First-principles data

[PBEsol] α-cristobalite SiO2(101) with 4.9 single silanols per nm², band of the skeletal bend at CH bonded to two C and Hf (the lower in wavenumber of 2 such; 2 modes per cell) at the reacting site after the step O-Hf(C5H5)(NMe2)2* → O-HfH(C5H5)(NMe2)* + MeN=CH2 (earlier: HfCp(NMe2)3 binds at O-H and loses NMe2 as HNMe2), 1.6 nm² cell (remark: not checked against measurements; the product may have lower forms): per-cell infrared absorption intensity for light polarized normal to the surface = 0.3 km/mol
[PBEsol] Cu (space group Fm-3m), Mo impurity on the (111) surface, unreconstructed, with the A step (close-packed, with a square microfacet), on the vicinal (557) surface with terraces 12.4 Å wide, one Mo per 7.6 Å of step, with Mo in place of a step-edge Cu atom (remark: converged only to about 0.04 eV): work function change relative to the clean surface = -0.02 eV
[ωB97M-V/C-PCM//B3LYP-D4] reaction HF + SiHF(GeH3)2 → SiF2(GeH3)2 + H2 in aqueous solution, undissociated molecules at 1 mol/L in pure water, no explicit solvent (remark: checked against only a few measurements): reaction free energy at 25 °C = -108.9 kJ/mol
[rev-vdW-DF2//r²SCAN+rVV10] W(110) with a terrace F density of 0.9 per nm², etch step *W + *F → WF(g) (the W is an adatom, and takes F from the terrace), 1.13 nm² cell (remark: not checked against measurements; a higher saddle may lie on the way; the saddle may be that of another motion): activation energy E_a = 0.33 eV